DFT results

optB88-vdW+U gives SnZnO$_{2}$ (space group P4mm, no. 99) (under 6 GPa pressure) (remark: doubtful) a hole conductivity effective mass (directional harmonic mean) of 0.494 mₑ.
PBEsol predicts that SnHfSi$_{2}$O$_{8}$ (space group Imm2, no. 44) has a hole conductivity effective mass (directional harmonic mean) of 1.572 mₑ.
PBEsol gives ScAgSe$_{2}$ (space group R3m, no. 160) a hole conductivity effective mass (directional harmonic mean) of 0.298 mₑ.
PBE predicts that GaAl3O6 (space group R-3) (-1% uniaxial strain along [11-20]) (remark: doubtful) has a hole conductivity effective mass (directional harmonic mean) of 1.931 mₑ.